Computed values

Task: estimate the r²SCAN+rVV10 result for Sr2Rh3AuBi4 (P-4m2, tetragonal).
Answer: strontium electric field gradient (V_zz) -0.61 ×10²¹ V/m², EFG asymmetry (Sr) 0.61, unsigned quadrupole coupling constant (QCC) of Sr 4.52 MHz and maximum strontium nuclear quadrupole resonance (NQR) frequency 0.731 MHz

Q: What does HSE06 give for Ca4MgF10 (I4/m)?
A: The calculated minimum direct band gap is 9.34 eV and the calculated band gap in the presence of spin-orbit coupling is 9.14 eV.

Q: What does r²SCAN+U+rVV10 give for KIn2TiCl6 (P-1, triclinic)?
A: The hole mass 10° off the a-axis is 1.1 m_e, the hole effective mass m_h* at 12° to the [1−1−1] axis is 3.9 m_e and the hole effective mass m_h* at 13° to the [01−1] axis is 7.4 m_e.

Q: What does r2SCAN give for LaY2InC (P4/mmm, tetragonal)?
A: The reflectivity for light of wavelength 450 nm is 52 %, the reflectivity for light of wavelength 550 nm is 47 %, the reflectivity for light of wavelength 633 nm is 48 % and the reflectivity for light of wavelength 650 nm is 49 %.